Simulation summary

r2SCAN+rVV10 predicts that a free-standing (112) film of 8 cation layers cut from tetragonal (P42/nmc) HfO2 (indexed on a 3.6 × 3.6 × 5.2 Å cell, at +1.5% biaxial strain, bare) (remark: not checked against measurements; it may have no barrier to the lower form; only metastable) has an avg. O bond length (O CN = 2, higher-E_vac side) of 1.97 Å, a mean atoms-in-molecules (AIM) charge per O atom bonded to 2 cations at the face whose vacuum level lies higher of -1.24 e, an avg. O bond length (O CN = 3, higher-E_vac side) of 2.14 Å and a mean atoms-in-molecules (AIM) charge per O atom bonded to 3 cations at the face whose vacuum level lies higher of -1.33 e.
r2SCAN+rVV10 predicts that a free-standing wurtzite (P6_3mc) ZnO(112̄0) slab with 10 cation layers (relaxed in-plane lattice parameters, as-cut surface areas, clean surfaces) (remark: not checked against measurements) has a lower principal in-plane strain from the bulk's lattice (positive if tensile) of 0.10 %, a higher principal in-plane strain from the bulk's lattice (positive if tensile) of 0.68 % and an energy gained by relaxing the in-plane lattice of 0.4 meV per cation.
optB88-vdW//rev-vdW-DF2 gives C2* → 2 C* on the Rh(211) surface (remark: the same calculation in rev-vdW-DF2 missed its lab check) a forward activation barrier from the adsorbed reactant of 1.48 eV.
DFT-PBEsol predicts that the band of the antisymmetric C-H stretch of CH2 bonded to C and N (2 modes per cell) at the reacting site before the step O-H* + O-Hf(NEtMe)3* → (O)2Hf(NEtMe)2* + HNEtMe (earlier: Hf(NEtMe)4 binds at O-H and loses NEtMe as HNEtMe) on amorphous SiO₂ with a surface OH density of 4.1 nm⁻² (1.5 nm² surface cell) (remark: such values missed their lab check in r2SCAN+rVV10; one small patch, and a learned potential made the glass) has an intensity-weighted centroid of the harmonic frequencies of 2900 cm^-1.
HISS predicts that Ge on Si's site next to a vacancy of N in β-Si3N4 (P63/m) (on the N site with 3 Si neighbours at a mean 1.73 Å, net spin 0 μB at charge +1 and 1 μB at charge 0, in a metastable form at charge +1) (remark: from an extrapolated curve; such barriers missed their lab check, and real ones can be far lower) has a classical barrier for electron capture at charge state +1 (configuration-coordinate diagram) of 0.60 eV.
LAK on r2SCAN geometries gives an O atom (bonded to 2 Ga and 1 Zn; 2.69 Å from the defect) at interstitial H (charge -1; as a hydroxyl; nearest metals Ga at 2.4 Å, In at 2.6 Å, Zn at 2.9 Å, Ga at 3.1 Å and Ga at 3.3 Å) in amorphous In-Ga-Zn oxide (In:Ga:Zn = 1:1:2) (remark: such values missed their lab check; a learned potential made the glass; metals trap two of the electrons, and in HSE06 such forms are almost never as stable as charge +1; includes a lasting rearrangement of the glass) a ¹⁷O C_Q of -4.46 MHz.
DFT-r2SCAN gives Sn at the Al position in cubic aluminium arsenide (remark: this charge state isn't settled) a nearest-neighbor Sn-As distance (charge state 0) of 2.64 Å and an off-centre displacement of the Sn atom at charge 0 of 0.17 Å.
ωB97M-V//ωB97X-D3(BJ) predicts that the gas-phase dissociative electron attachment e⁻ + Co(NMe2)2 → Co(NMe2)⁻ + NMe2 (remark: not checked against measurements) has an Eth (thermochemical, 0 K) of 1.95 eV.